Calculated properties

formula, symmetry, functional, colour CIELAB (L*), colour CIELAB (a*), colour CIELAB (b*), colour CIELAB (C*)
hexagonal Zr₄InC₂S, "P6̄m2, #187", r2SCAN, 74, 0.00, 5, 5